Computed values

r2SCAN predicts that VIr2Al8 (space group Immm) (remark: metallic, and in good metals electrons carry most of the heat) has a ratio of bulk to shear moduli (K/G) of 1.48, a v_l of 6.62 km/s, a shear-wave speed c_s of 3.95 km/s, an average elastic wave velocity v_m of 4.37 km/s, a Debye temperature of 528 K and a glass limit of κ_lat of 1.3 W/mK.

r2SCAN gives monoclinic SrPdF₅ (space group #15) an EFG V_zz (Sr) of 2.07 ×10²¹ V/m², a η_Q(Sr) of 0.43, a size of the Sr NMR quadrupolar coupling C_Q of 15.3 MHz and a Sr NQR frequency ν_NQR (highest line) of 2.51 MHz.

r2SCAN gives type-II clathrate NaSi₁₇ an EFG V_zz (Na) of 0.00 ×10²¹ V/m².

r2SCAN predicts that Mg4AuSn (space group R-3m) has a colour parameter L* of 67, an a* value of 19, a b* of -10 and a chroma (C*_ab) of 21.

r2SCAN predicts that monoclinic Y₄PtSeS₂ (space group #10) has an ε″ (interband, 0.5 eV) of 45, an ε″ (interband, 0.75 eV) of 32, an ε″ (interband, 1 eV) of 20, an ε″ (interband, 1.25 eV) of 12, an ε″ (interband, 1.5 eV) of 7.6 and an ε″ (interband, 2 eV) of 6.4.

r2SCAN predicts that monoclinic Gd₂Ge₂O₇ (space group #12) has a net magnetic moment μ of 0.00 μB per atom.

r2SCAN+U predicts that hexagonal Ce₂I₃Cl₃ (space group #174) has a net magnetization of 0.091 T.

r2SCAN+U predicts that orthorhombic Ca₂Cr₂O₅ (space group #46) has a stiffness coefficient c44 of 83.8 GPa, a stiffness coefficient c55 of 49.1 GPa and a stiffness coefficient c66 of 59.6 GPa.

r2SCAN gives tetragonal Sr₂Zn₃AlSn₄ (space group #115) a real relative permittivity (n² − k²) at 633 nm of 7.7 and an imaginary part of the dielectric constant at a wavelength of 633 nm of 26.

r2SCAN+rVV10 gives triclinic C₁₈H₂₆K₂N₂O₄S₄ (space group #2) an average electron effective mass of 4.30 mₑ.

r2SCAN gives monoclinic Zr₃Pt₂Ga₄ (space group #12) a bulk resistivity times mean free path along the axis where the product is largest of 44.5 ×10⁻¹⁶ Ω m².

r2SCAN+rVV10 predicts that triclinic C₂₈H₂₂Cl₂N₂ (space group #2) has an EFG V_zz (N) of 1.99 ×10²¹ V/m², a η_Q(N) of 0.94, a size of the N NMR quadrupolar coupling C_Q of 0.984 MHz, a N NQR frequency ν_NQR (highest line) of 0.969 MHz, an EFG V_zz (Cl) of 3.08 ×10²¹ V/m² and a η_Q(Cl) of 0.11.

r2SCAN+U predicts that SrMg30CoO32 (space group P4/mmm) has an E_above_hull of 43 meV/atom and a mass density of 3.75 g/cc.

r2SCAN+rVV10 gives C28H20CuN6O8S2 (space group P-1) a 3d-projected electron count per Cu site in the occupied bands of 9.3, an occupied Cu 3d band center relative to the valence band maximum of -2.16 eV, a 2p-projected electron count per C site in the occupied bands of 2.7, an occupied C 2p band center relative to the valence band maximum of -5.33 eV, a 2p-projected electron count per O site in the occupied bands of 4.5 and an occupied O 2p band center relative to the valence band maximum of -4.03 eV.

r2SCAN gives hexagonal HfCu₂ (space group #191) an unscreened Drude plasma frequency ħω_p of 4.61 eV, a lowest principal unscreened plasma frequency of 4.42 eV, a lowest plasmon energy of 14.37 eV, a plasmonic FOM (−Re ε/Im ε) at 633 nm of 0.51, a solar absorptance α_s (opaque) of 36 % and a visible transmittance T_vis at a film thickness of 10 nm of 22 %.

r2SCAN predicts that CaSi (space group P212121) has a mean atoms-in-molecules (AIM) charge on Ca of 1.33 e and a mean atoms-in-molecules (AIM) charge on Si of -1.33 e.